Simulation summary

GaIn2P2As [P-3m1]
functional: r2SCAN meta-GGA
density of states N(E) averaged over approximately EF ± 0.4 eV: 0.430 states/eV per atom

InBi3Te6 [Cmc21]
functional: HSE06 hybrid DFT
computed largest gap near EF: 0.814 eV
computed HOMO-LUMO gap: 0.814 eV

zinc-blende GaSb [F-43m], Be substituting for Ga, 1 in 16
functional: DFT (PBEsol)
remark: doubtful
substitution energy E_sub: 0.44 eV

RhCs4O4 (1 0 0) surface [I4/m], 17.2 Å thick
functional: SCAN+rVV10
remark: not the ground state
CBM depth below vacuum: 0.98 eV

AlTa4C3 MAX phase
functional: r2SCAN meta-GGA
length of lattice vector a: 3.125 Å
c lattice constant: 24.15 Å
observed: a = 3.11, c = 24.12 Å (α (413 MAX phase))

Pd7Fe [Fm-3m]
functional: HSE06 hybrid DFT
density of states N(E) averaged over approximately EF ± 0.4 eV: 0.527 states/eV per atom
spin polarisation of the electronic states near the Fermi level: -66.60 %
highest spin magnetic moment among all atomic sites: 3.855 μB

CoTiSi [P-62m], Hf_Ti defect, substituted fraction x = 1/9
functional: r2SCAN meta-GGA
length of lattice vector a: 5.993 Å
c lattice constant: 3.721 Å
⟨dNN⟩ (dopant site, 15-fold coordination): 2.844 Å
change in cell volume per atom: 1.333 %

PtS [P42/mmc], N substituting for S, under +1.5% of biaxial strain in the (001) plane, 1 in 16
functional: vdW-DF-C09
computed largest gap near EF: 0.451 eV
computed HOMO-LUMO gap: 0.000 eV
observed: undoped PtS (P42/mmc): band gap = 0.64 eV (thermal gap)

Al3GaAs2SbP [Pm]
functional: DFT (PBEsol)
mean atomic volume: 23.6 Å^3/atom

NiCuSrP2 (1 0 0) surface [I-4m2], 8.0 Å thick
functional: DFT-LDA
remark: doubtful: it includes the strain energy of another functional's geometry
γ_surf: 1.24 J/m^2

AlZn3La2Ge4 [P-4m2]
functional: PET-MAD-S 1.6 (machine-learned potential)
ΔEf: -0.51 eV per atom

Ag4Au5Ge (1 0 1) surface [P4/mmm], 8.6 Å thick
functional: HSE06 hybrid DFT
WF: 4.43 eV

Y2CaO4 [Fd-3m], Pb_Y defect, substituted fraction x = 1/16
functional: BEEF-vdW
total magnetization of the cell: 0.999 μB
highest spin magnetic moment among all atomic sites: 0.235 μB

Zn2CdMgO4 [Pmm2], neutral Vac_Zn defect, periodic cell with 32 atoms
functional: DFT-LDA
remark: doubtful: the moment doesn't fit the electron count, so bands are partly filled on this k-mesh
total magnetization of the cell: 1.712 μB
highest spin magnetic moment among all atomic sites: 0.195 μB

Ga4Ca (1 0 0) surface [I4/mmm], 8.6 Å thick
functional: BEEF-vdW
WF: 4.11 eV

CuScSe2 [P3m1], As_Se defect (3-fold site), substituted fraction x = 1/18
functional: DFT (PBEsol)
computed largest gap near EF: 0.472 eV
computed HOMO-LUMO gap: 0.000 eV

TiPd6Bi [P4/mmm], neutral Pd vacancy (next to 2 Bi, 8 Pd and 2 Ti), 32-atom cell
functional: r²SCAN+SOC
density of states N(E) averaged over approximately EF ± 0.4 eV: 0.498 states/eV per atom

hexagonal HfB2, Ta_Hf defect, substituted fraction x = 1/8
functional: SevenNet-l3i5 (machine-learned potential)
substitution energy E_sub: 0.80 eV

ordered ZnSe0.8Te0.2 [Imm2], neutral Zn_i defect, periodic cell with 30 atoms
functional: r²SCAN+SOC
computed largest gap near EF: 0.860 eV
computed HOMO-LUMO gap: 0.533 eV

Hf2TaS3Se3 [R3]
functional: HSE06+D3(BJ)
computed band-gap energy: 0.00 eV

In2ZrSe3 [P21/m], sheet, 1 layer
functional: sX-LDA
computed lowest direct bandgap: 0.624 eV

Zr4SiC2 [P21/m], neutral C interstitial, 28-atom cell, from the pure elements
functional: r2SCAN meta-GGA
energy of formation: 0.33 eV

L12 Al3Dy (1 1 1) surface, 4.9 Å thick
functional: DFT (PBEsol)
WF: 3.40 eV

MnPt3O8 [R-3m]
functional: optB88-vdW
remark: not the ground state; doubtful
me*: 1.30 m_0

AgTa8 (1 0 0) surface [I4/mmm], 9.6 Å thick
functional: r²SCAN+SOC
WF: 3.89 eV

Sc3Au2Ga4 [C2/m], Si substituting for Ga (next to 1 Au and 2 Ga), 1 in 16
functional: DFT (PBEsol)
density of states N(E) averaged over approximately EF ± 0.4 eV: 0.487 states/eV per atom

Pt3PdFe [P-1]
functional: PET-OMat-S (machine-learned potential)
mean atomic volume: 15.0 Å^3/atom

Zr2N2O [C2/m], (010) surface, 6.4 Å film
functional: HSE12s
CBM depth below vacuum: 2.65 eV

AgAuLa6 [C2/m], Pt_Ag defect, substituted fraction x = 1/4
functional: r2SCAN meta-GGA
substitution energy E_sub: -1.99 eV

Co5Cr (1 0 0) surface [C2/m], 7.3 Å thick
functional: MEAM (force field)
γ_surf: 2.00 J/m^2

PbSnO3 [R-3c], (11-20) surface, 8.7 Å film
functional: r2SCAN meta-GGA
ionization potential (IP): 5.80 eV

Nb2SrO6 [P-31m]
functional: MACE-MPA-0 (machine-learned potential)
Hill-averaged shear modulus GH: 38.37 GPa
aggregate Young's modulus Y (VRH): 101.5 GPa
elastic constant C11: 205.4 GPa
elastic constant C12: 108.0 GPa
elastic constant C13: 51.44 GPa
elastic constant C33: 103.0 GPa